In3GaPAs3 (P3m1), (0001) biaxial strain, ε = -0.75% / rMS-RPBEl / total energy per atom referenced to zero strain: 1.288 meV per atom / average in-plane normal stress (+ tensile, − compressive): -1.130 GPa
Zr3O (R-3c), uniaxial ε_[11-20] = +2.25%, ε⊥ = 0 / PET-OMat-S (machine-learned potential) / total energy per atom referenced to zero strain: 5.072 meV per atom / uniaxial stress σ (positive in tension): 3.872 GPa
pyrite-type SnO2, [110], [001] shear strain component = +2.25% / PBEsol / total energy per atom referenced to zero strain: 1.942 meV per atom / shear stress component: 2.464 GPa
Ni3Au2Zn3 (P-4m2), +1.5% [001] uniaxial strain / CHGNet 0.3.0 (machine-learned potential) / total energy per atom referenced to zero strain: 0.427 meV per atom / uniaxial stress σ (positive in tension): 0.676 GPa